{"compound": "La3NTe", "space_group": "Pnma, #62", "method": "r²SCAN+rVV10", "mean surface energy of the equilibrium shape [J/m²]": 0.79, "share of the equilibrium shape on its main form of face [%]": 28, "flatness of the equilibrium shape": 1.09, "elongation of the equilibrium shape": 1.06, "sphericity of the equilibrium shape": 0.96, "formation energy of a 5 nm particle [eV per atom]": -1.205}